First-principles data

CuGaSnS4 [I-4, No. 82] was studied in DFT-HSE06, where its calculated least direct gap equals 1.79 eV, its calculated band gap with spin-orbit coupling equals 1.79 eV, its density equals 4.10 g/cm³ and its energy above competing phases equals 40 meV/atom.